Simulation summary

With r²SCAN+rVV10 with HSE06 band edges, we obtain for AlInAs₂(001) [zincblende (100)] covered by BaMoO₄(001) a VBO (BaMoO₄ relative to AlInAs₂) of -4.11 eV and a CBO (BaMoO₄ relative to AlInAs₂) of 0.0143 eV.
With r²SCAN+rVV10 with HSE06 band edges, we obtain for Fm-3m PbS(100) on R-3m GaGeTe(0001), fit 2 a VBO (PbS relative to GaGeTe) of 0.301 eV and a CBO (PbS relative to GaGeTe) of -0.0594 eV.
With r²SCAN+rVV10 with HSE06 band edges, we obtain for SrCO₃(001) covered by CaNb₂O₄(010) a VBO (CaNb₂O₄ relative to SrCO₃) of 4.27 eV and a CBO (CaNb₂O₄ relative to SrCO₃) of -0.0378 eV.
Calculations on LiF(100) covered by Ar(100) with r²SCAN+rVV10 with HSE06 band edges yield a VBO (Ar relative to LiF) of -1.54 eV and a CBO (Ar relative to LiF) of -2.98 eV.
Calculations on hexagonal MoTe₂(0001) covered by K₂Se(111) with r²SCAN+rVV10 with HSE06 band edges yield a VBO (K₂Se relative to MoTe₂) of 0.362 eV and a CBO (K₂Se relative to MoTe₂) of 2.11 eV.
Calculations on ZrS₃(001) covered by WSe₂(0001) with r²SCAN+rVV10 with HSE06 band edges yield a VBO (WSe₂ relative to ZrS₃) of 1.50 eV and a CBO (WSe₂ relative to ZrS₃) of 0.949 eV.
Calculations on ZnO(0001)A covered by NaErS₂(0001) with r²SCAN+rVV10 with HSE06 band edges (remark: 4f levels left out) yield a VBO (NaErS₂ relative to ZnO) of 0.289 eV and a CBO (NaErS₂ relative to ZnO) of 0.905 eV.
With r²SCAN+rVV10 with HSE06 band edges, we obtain for CuGaSe₂(110) covered by Tl₂BeF₄(001) a VBO (Tl₂BeF₄ relative to CuGaSe₂) of -2.19 eV and a CBO (Tl₂BeF₄ relative to CuGaSe₂) of 1.51 eV.
With r²SCAN+rVV10 with HSE06 band edges, we obtain for cubic SrZrO₃(110) covered by Ge₃N₄(10-10) a VBO (Ge₃N₄ relative to SrZrO₃) of 0.234 eV and a CBO (Ge₃N₄ relative to SrZrO₃) of -0.792 eV.
Calculations on C2/m BaBiO3(111) on I-42d AgAlTe2(110) with r²SCAN+rVV10 with HSE06 band edges yield a VBO (BaBiO₃ relative to AgAlTe₂) of -0.247 eV and a CBO (BaBiO₃ relative to AgAlTe₂) of -1.62 eV.
With r²SCAN+rVV10 with HSE06 band edges, we obtain for P31c Si3N4(10-10) on Pnma Sb2S3(100) a VBO (Si₃N₄ relative to Sb₂S₃) of -0.465 eV and a CBO (Si₃N₄ relative to Sb₂S₃) of 3.89 eV.
Calculations on MgO(100) covered by CdCN₂(11-20) with r²SCAN+rVV10 with HSE06 band edges yield a VBO (CdCN₂ relative to MgO) of 1.11 eV and a CBO (CdCN₂ relative to MgO) of -1.99 eV.
Calculations on hexagonal MoS₂(0001) covered by CaS(100) with r²SCAN+rVV10 with HSE06 band edges yield a VBO (CaS relative to MoS₂) of 0.196 eV and a CBO (CaS relative to MoS₂) of 2.15 eV.
With r²SCAN+rVV10 with HSE06 band edges, we obtain for MnSe(100) covered by SrAl₄O₇(110) a VBO (SrAl₄O₇ relative to MnSe) of -3.18 eV and a CBO (SrAl₄O₇ relative to MnSe) of 0.214 eV.
With r²SCAN+rVV10 with HSE06 band edges, we obtain for Fm-3m PbSe(100) on P4/nmm LaOF(001) a VBO (PbSe relative to LaOF) of 2.37 eV and a CBO (PbSe relative to LaOF) of -3.71 eV.
Calculations on AlInN₂(110) [wurtzite (10-10)] covered by BaO₂(110) with r²SCAN+rVV10 with HSE06 band edges yield a VBO (BaO₂ relative to AlInN₂) of -0.659 eV and a CBO (BaO₂ relative to AlInN₂) of 0.683 eV.
Calculations on Cu₂CdSiS₄(110) covered by hexagonal GaN(10-10) with r²SCAN+rVV10 with HSE06 band edges yield a VBO (GaN relative to Cu₂CdSiS₄) of -1.07 eV and a CBO (GaN relative to Cu₂CdSiS₄) of -0.231 eV.
Calculations on InP(110) covered by K₂PdCl₄(201) with r²SCAN+rVV10 with HSE06 band edges yield a VBO (K₂PdCl₄ relative to InP) of -2.33 eV and a CBO (K₂PdCl₄ relative to InP) of -0.668 eV.
Calculations on SrWO₄(001) covered by Rh₂O₃(100) with r²SCAN+rVV10 with HSE06 band edges yield a VBO (Rh₂O₃ relative to SrWO₄) of 2.65 eV and a CBO (Rh₂O₃ relative to SrWO₄) of -0.741 eV.
With r²SCAN+rVV10 with HSE06 band edges, we obtain for F-43m InSb(110) on P-4m2 Ga2AsP(100) [zincblende (110)] a VBO (InSb relative to Ga₂AsP) of 0.502 eV and a CBO (InSb relative to Ga₂AsP) of -1.17 eV.
With r²SCAN+rVV10 with HSE06 band edges, we obtain for I-42d AgAlSe2(110) on Fm-3m CaF2(111) a VBO (AgAlSe₂ relative to CaF₂) of 4.48 eV and a CBO (AgAlSe₂ relative to CaF₂) of -2.71 eV.
Calculations on Cu₂WS₄(001) covered by AlGaAs₂(100) [zincblende (110)], fit 2 with r²SCAN+rVV10 with HSE06 band edges yield a VBO (AlGaAs₂ relative to Cu₂WS₄) of 1.46 eV and a CBO (AlGaAs₂ relative to Cu₂WS₄) of 0.913 eV.
Calculations on P-3m1 SnS2(0001) on Cmcm Ca3VN3(010) with r²SCAN+rVV10 with HSE06 band edges yield a VBO (SnS₂ relative to Ca₃VN₃) of -1.36 eV and a CBO (SnS₂ relative to Ca₃VN₃) of -0.989 eV.
Calculations on R-3c NdAlO3(11-20) on F-43m InP(110) with r²SCAN+rVV10 with HSE06 band edges (remark: 4f levels left out) yield a VBO (NdAlO₃ relative to InP) of -2.72 eV and a CBO (NdAlO₃ relative to InP) of 1.57 eV.
Calculations on Pnma BaCu2Se2(001) on R-3c Al2O3(11-23), fit 2 with r²SCAN+rVV10 with HSE06 band edges yield a VBO (BaCu₂Se₂ relative to Al₂O₃) of 3.21 eV and a CBO (BaCu₂Se₂ relative to Al₂O₃) of -3.30 eV.
With r²SCAN+rVV10 with HSE06 band edges, we obtain for I4/mmm Rb2HgO2(001) on Pm-3m SrTiO3(100), fit 4 a VBO (Rb₂HgO₂ relative to SrTiO₃) of 2.49 eV and a CBO (Rb₂HgO₂ relative to SrTiO₃) of 2.55 eV.
Calculations on La₂O₂Te(101) covered by Zn₃P₂(101) with r²SCAN+rVV10 with HSE06 band edges yield a VBO (Zn₃P₂ relative to La₂O₂Te) of 0.918 eV and a CBO (Zn₃P₂ relative to La₂O₂Te) of -0.527 eV.
Calculations on rhombohedral Al₂O₃(0001) covered by Ba₂NF(0001) with r²SCAN+rVV10 with HSE06 band edges yield a VBO (Ba₂NF relative to Al₂O₃) of 3.82 eV and a CBO (Ba₂NF relative to Al₂O₃) of -2.54 eV.
With r²SCAN+rVV10 with HSE06 band edges, we obtain for CaF₂(110) covered by RuAs₂(010) a VBO (RuAs₂ relative to CaF₂) of 3.04 eV and a CBO (RuAs₂ relative to CaF₂) of -5.46 eV.
Calculations on Mg₃Sb₂(10-11) covered by Te₂O₅(001) with r²SCAN+rVV10 with HSE06 band edges yield a VBO (Te₂O₅ relative to Mg₃Sb₂) of -3.32 eV and a CBO (Te₂O₅ relative to Mg₃Sb₂) of -0.503 eV.
Calculations on CdTe(110) covered by RbLaO₂(10-14) with r²SCAN+rVV10 with HSE06 band edges yield a VBO (RbLaO₂ relative to CdTe) of -0.825 eV and a CBO (RbLaO₂ relative to CdTe) of 2.63 eV.
Calculations on Pnma GeSe(100) on Pnma InSbS3(001) with r²SCAN+rVV10 with HSE06 band edges yield a VBO (GeSe relative to InSbS₃) of 1.62 eV and a CBO (GeSe relative to InSbS₃) of 0.801 eV.